At the HISS level, AlTi3 (space group Pmmn) shows a computed band gap of 0.00 eV. In the lab, AlTi3 (P63/mmc) shows a band gap of 0 eV (metallic, no gap).
According to DFT-PBEsol, Cl6Na2Ti (space group P-3m1) has a computed band gap of 1.98 eV.
At the DFT-r2SCAN level, Pb4SnTe5 (space group R-3m) shows a computed band gap of 0.86 eV. Measurements on Pb0.8Sn0.2Te (alloy, Fm-3m) find a band gap of 0.21 eV (300 K, p-type, electrolyte contact, near-surface region, capacitance-voltage extrapolation).
According to r2SCAN+rVV10, CaSb2Zr (space group Cm) has a computed band gap of 0.00 eV.
At the r2SCAN+SOC level, L12 MnPd3 shows a computed band gap of 0.00 eV.
At the DFT-PBEsol level, Al2In2Sc3Zr (space group I4mm) shows a computed band gap of 0.00 eV.
According to evGW0@r2SCAN, MgPb2Se2Te (space group Immm) has a computed band gap of 0.70 eV.
At the TASK level, AsBi2SbSe2Te4 (space group Pm) shows a computed band gap of 0.80 eV.
At the DFT-HSE06 level, HgMgP4Pb2 (space group I-4) shows a computed band gap of 0.32 eV.
According to QSGW, rock-salt ClNa (+0.8% biaxial strain parallel to (110)) has a computed band gap of 9.32 eV. Experiment gives unstrained ClNa (rock-salt, Fm-3m) a band gap of 8.5 eV (approximate).
At the RS-DDH level, CdAt2 (space group P42/nmc) shows a computed band gap of 2.56 eV.
At the rev-vdW-DF2 level, Ga2PtSr (space group R-3m) shows a computed band gap of 0.00 eV.
According to DSH, YCuMo2O8 (space group P-1) has a computed band gap of 2.33 eV.
At the v2-sregTM level, ZnGeAs2 (space group P-4m2) shows a computed band gap of 0.00 eV. When ZnGeAs2 (chalcopyrite, I-42d) is measured, the band gap is 1.16 eV.
According to MS-B86bl, BaCdF4 (space group Cmcm) has a computed band gap of 4.30 eV.
At the HSE06+D3(BJ) level, GaInO3 (space group Cmc21) (+0.75% [100] uniaxial strain) shows a computed band gap of 3.35 eV. When unstrained GaInO3 (β-Ga2O3 type, C2/m) is measured, the band gap is 3.3 eV (approximate).